When an isolated sheet of Sn₄Se₃Te is calculated with HSE, the theoretical smallest direct gap is 0.974 eV and the hole mass (harmonic mean over directions) is 0.082 m_e. We ran HSE on Mg₂TiO₄ (Imma) (at the lattice parameters of Mg₂SiO₄) and found that its theoretical smallest direct gap is 5.362 eV. When Li₄CuBr₅ (R3m) is calculated with AM05, the theoretical smallest direct gap is 2.032 eV. When LaInCu₂Te₄ (P2/m) (at the lattice parameters of YInCu₂Te₄) is calculated with HSE, the theoretical smallest direct gap is 0.515 eV and the median energy of the optical transitions is 3.568 eV. When HfSSe (P6₃mc) (+1.5% [11̄00] uniaxial strain, lateral dimensions fixed) is calculated with LDA, the theoretical smallest direct gap is 1.267 eV. We ran HSE on YSc₄InN₆ (P3m1) and found that its theoretical smallest direct gap is 2.207 eV, its shear modulus (Hill average) is 138.6 GPa, its Young's modulus (Hill average) is 338.8 GPa, its elastic constant C11 is 408.9 GPa, its elastic constant C12 is 110.6 GPa and its elastic constant C13 is 93.85 GPa. We ran RS-DDH on C₆H₆BFO₂ (P2₁/c) and found that its theoretical smallest direct gap is 6.632 eV. When HfSn₄S₄Se₆ (P3m1) (ε_biax = +2% in the (0001) plane) is calculated with DD-RSH-CAM, the theoretical smallest direct gap is 1.813 eV and the median energy of the optical transitions is 5.431 eV. We ran LDA on In₄Al₃As₄P₃ (R3m) (at p = 3 GPa) and found that its theoretical smallest direct gap is 0.652 eV. We ran evGW0@r2SCAN on CuNbS₃ (R3̄) and found that its theoretical smallest direct gap is 0.606 eV and its median energy of the optical transitions is 1.534 eV. When Ga₇AlTe₃Se₅ (P3m1) (at p = 2 GPa) is calculated with GLLB-SC, the theoretical smallest direct gap is 1.241 eV. We ran r²SCAN on MgPb3S2Se2 (R-3m) and found that its theoretical smallest direct gap is 0.994 eV.